DFT results

Crystal	Space group	Method	Electron band mass [m₀]
RbK2Au3P2	R-3m	r2SCAN+rVV10	0.31
Sr3CoTaO7	Aea2	r2SCAN+U	0.57
trigonal Mg12Ba2Ge7	P-3, trigonal	DFT-r2SCAN	0.55
tetragonal PdKCsH2	I4mm, tetragonal	DFT-r2SCAN	0.44
PuSI	Pmmn	r2SCAN+rVV10	5.80
trigonal AcLi2KAs2	P-3m1, trigonal	r2SCAN+rVV10	0.75
Cs2(SH)Cl	P4/nmm	r2SCAN+rVV10	0.53
tetragonal AuFr2Cl5	I4mm, tetragonal	r2SCAN+rVV10	3.00
CsAgTiCl6	P312	r2SCAN+rVV10	8.70
rhombohedral WK3O3F3	R3, rhombohedral	DFT-r2SCAN	3.70
CaHg(SO4)2	P-3m1	DFT-r2SCAN	0.84
monoclinic RbGeH3 (germylrubidium)	P2_1/m, monoclinic	DFT-r2SCAN	0.64
orthorhombic InEuBr3	Cmcm, orthorhombic	r2SCAN+rVV10	0.47
monoclinic YSmRb2Te4	P2/m, monoclinic	r2SCAN+rVV10	0.51
triclinic RbBr6Cl	P1, triclinic	r2SCAN+rVV10	13.00
triclinic MoTlBr5	P-1, triclinic	r2SCAN+U+rVV10	0.89